Relaxed structures from a DFT study of the aqueous oxidation of the Si-Si bond of SiF-Si at a corner of a ten-atom cage cut from silicon and capped with H, as on a (111) face (a cluster model of silicon) by H2SO5; 3 further explicit waters, its parts already together, one-step oxidation

They can include metastable forms and fragments. Learned potentials proposed many of the starting structures.

The reactants' complex (1 F, 23 H, 8 O, 1 S and 10 Si atoms, singlet), relaxed in B3LYP-D4 in a continuum of water:
43
pbc="F F F"
F -0.147 -0.086 -3.025
Si 0.466 -0.777 -1.635
Si 1.083 0.953 -0.172
Si 1.939 -0.015 1.788
Si 0.31 -1.403 2.75
Si -0.263 -3.123 1.258
Si 1.646 -4.377 0.719
Si 3.254 -2.981 -0.268
Si 3.838 -1.281 1.242
Si 2.364 -2.031 -2.225
Si -1.165 -2.182 -0.698
O -0.868 2.597 -3.259
O -2.258 2.457 -3.594
S -3.193 2.487 -2.215
O -2.732 1.359 -1.419
O -4.497 2.339 -2.817
O -2.945 3.778 -1.59
O -2.839 1.117 1.317
O -1.494 3.019 2.229
O -1.061 4.503 0.256
H 2.125 1.788 -0.829
H -0.089 1.809 0.129
H 2.307 1.072 2.741
H -0.905 -0.602 3.071
H 0.828 -1.987 4.017
H -1.292 -4.005 1.88
H 2.208 -4.99 1.953
H 1.28 -5.473 -0.22
H 4.464 -3.775 -0.629
H 4.874 -0.399 0.636
H 4.41 -1.89 2.475
H 1.983 -3.097 -3.192
H 3.366 -1.14 -2.872
H -2.394 -1.414 -0.375
H -1.513 -3.251 -1.674
H -0.569 1.66 -3.241
H -2.057 2.201 1.869
H -2.466 0.254 1.556
H -2.796 1.167 0.333
H -2.041 3.505 2.871
H -1.299 3.657 1.411
H -0.174 4.332 -0.099
H -1.689 4.223 -0.453

The products' complex (1 F, 23 H, 8 O, 1 S and 10 Si atoms, singlet), relaxed in B3LYP-D4 in a continuum of water:
43
pbc="F F F"
F 2.62 1.185 -0.439
Si 0.98 1.193 -0.534
Si 0.013 1.164 1.602
Si -2.303 1.061 1.216
Si -2.912 3.111 0.244
Si -1.991 3.281 -1.909
Si -2.993 1.626 -3.237
Si -2.436 -0.504 -2.427
Si -2.989 -0.733 -0.149
Si -0.124 -0.798 -2.686
Si 0.349 3.05 -1.842
O 0.594 -0.249 -1.259
O 0.604 -2.262 0.595
S 1.542 -3.529 0.301
O 2.799 -2.982 -0.218
O 0.853 -4.369 -0.661
O 1.666 -4.129 1.627
O 1.548 -2.437 3.777
O 3.358 -0.747 3.36
O 4.028 -0.87 0.971
H 0.511 0.023 2.408
H 0.34 2.441 2.291
H -2.994 0.915 2.53
H -2.432 4.226 1.106
H -4.393 3.207 0.134
H -2.292 4.624 -2.483
H -2.537 1.746 -4.65
H -4.468 1.82 -3.202
H -3.149 -1.549 -3.214
H -4.474 -0.798 -0.054
H -2.442 -2.014 0.373
H 0.438 -0.01 -3.81
H 0.275 -2.218 -2.814
H 0.925 2.933 -3.208
H 0.94 4.235 -1.164
H 0.647 -1.596 -0.135
H 3.599 -1.653 0.543
H 1.559 -3.074 3.021
H 0.689 -1.988 3.721
H 4.13 -0.981 3.905
H 2.601 -1.454 3.544
H 3.678 -0.096 0.493
H 3.644 -0.801 2.332
